Simulation summary

PBEsol on HSE06 geometries gives Cu on the Zr site in monoclinic zirconium oxide (charge -2, spin 1/2, about C1 symmetry, nucleus: Cu with 4 O at 1.91 to 2.10 Å, part of the defect and with the most spin) (remark: transition-metal guests' couplings missed their lab check; the orbital term is left out, and may be large) a dipolar ⁶³Cu hyperfine coupling A_dip (A∥ = A_iso + 2A_dip) of -225 MHz.
r2SCAN-D4//ωB97X-D3(BJ) predicts that the electron-impact fragmentation of GeClI₃ gas into the cation GeClI₂⁺ and the atomic anion I⁻ (remark: not checked against measurements) has a thermochemical reaction threshold ΔE(0 K) of 7.17 eV.
DFT-r2SCAN predicts that Ru in an interstitial position in cubic CoSi₂ (cobalt disilicide) (space group Fm3̄m) (remark: not checked against measurements) has an impurity formation energy of Ru with μ_Ru = E_bulk(Ru) of -0.45 eV.
HSE06 on r2SCAN geometries predicts that Ge (Fd-3m) with Ga on 1.56% of the Ge sites (6.8×10²⁰ cm⁻³) (periodic array of neutral dopants, at the undoped r2SCAN lattice, no spin-orbit coupling, conduction band edge taken at L) (remark: not checked against measurements) has a dopant-induced shift of the lowest CBM sublevel of 0.035 eV, a spectral weight of the lowest level of the split conduction band edge of 74 %, a shift of the second-lowest split CBM level upon doping of 0.182 eV and a spectral weight of the second-lowest sublevel of the split CBM of 17 %.